Sc4Ti3O12 [R-3] by SevenNet-l3i5 (machine-learned potential) -> formation energy from the elements -3.24 eV per atom
RuMoNiSi6 [I4mm], at 4.5 GPa by r²SCAN -> mean atomic volume 14.0 Å^3/atom